According to HSE06, O-site vacancy in 5:1 In:Mg amorphous oxide (cation atomic ratio) (avg. of 5 O sites, NN = 4 In) (remark: a learned potential made the glass; not checked against measurements; the RPA puts such levels lower in energy; leaves out sites that trap nothing; some of its traps are shallow in r2SCAN, and may ionise in a larger cell) has a transition level ε(2+/0) measured down from the CBM of -0.79 eV and an EC − ε(+2/0) after any downhill hop in each charge state of -0.93 eV.

At the harmonic transition-state theory on r2SCAN+rVV10//rev-vdW-DF2 level, SiH3SiH2SiH2* dissociation into SiH2SiH2* + SiH3* on ScSi(010) with a mixed Sc/Si termination (c < a < b) (remark: the same calculation in rev-vdW-DF2 missed its lab check on barriers; an adsorbate has partly split) shows a log10 of the forward rate constant in s⁻¹ at 200 °C of 8.2, a log10 of the forward rate constant in s⁻¹ at 300 °C of 8.9 and a log10 of the forward rate constant in s⁻¹ at 400 °C of 9.5.